crystal & space group & method & result \\
\hline
CuY3GeSe7 & P63, #173 & DD-r2SCANH with spin-orbit coupling & excess of the least direct gap over the band gap by DD-r2SCANH 0.01 eV \\
WHfO5 & C2/c, #15 & HSE06 & theoretical band gap 4.2 eV \\